First-principles data

| compound | symmetry | case | theory | mean transverse strain [%] |
|---|---|---|---|---|
| rhombohedral Sc<sub>2</sub>InAlN<sub>4</sub> | R-3m, No. 166 | +1% [0001] uniaxial strain | DFT (PBEsol) | -0.184 |